{"formula": "Y3Pd2Pt4In3", "sg": "C2/m, monoclinic", "xc": "PBEsol", "formation energy [eV atom⁻¹]": -0.90}
{"formula": "thallium tellurite", "sg": "P3, trigonal", "case": "temperature: 300, carriers: holes, doping: 19", "xc": "r²SCAN", "μh (AMSET, 300 K, second-best axis) [cm² V⁻¹ s⁻¹]": 13, "Fröhlich scattering fraction for holes in the impurity-free crystal at 300 K [%]": 93, "polar optical phonon scattering rate of holes in the pure crystal at 300 K [per ps]": 213.5, "AMSET-calculated mobility at 300 K for a hole concentration of 10¹⁹ cm⁻³ [cm² V⁻¹ s⁻¹]": 23, "AMSET electrical conductivity at 300 K for a hole concentration of 10¹⁹ cm⁻³ [S/cm]": 36, "dimensionless figure of merit at 300 K, optimized over hole concentration, for an assumed phonon thermal conductivity": 0.11}
{"formula": "SrAl2As2", "sg": "R-3m, rhombohedral", "xc": "r2SCAN+rVV10", "CBM effective mass [m_0]": 0.34}
{"formula": "Au3Si3P5", "sg": "Cm, monoclinic", "xc": "r2SCAN+rVV10", "ρ [g/cm^3]": 5.92, "energy of cohesion [eV atom⁻¹]": 4.09}
{"formula": "Y3In5", "sg": "Cmcm, orthorhombic", "xc": "r2SCAN, from the Fermi surface", "direction-averaged plasma frequency [eV]": 3.12}
{"formula": "YInGa2", "sg": "P4/mmm, tetragonal", "xc": "r²SCAN", "formation energy [eV atom⁻¹]": -0.51}
{"formula": "Hg3GaSn2F9", "sg": "P-1, triclinic", "xc": "r²SCAN", "average volume per atom [Å³/atom]": 19.7}
{"formula": "BaZn2Sn2", "sg": "P4/nmm", "xc": "r2SCAN, from the optical spectrum", "intraband plasma frequency [eV]": 4.65}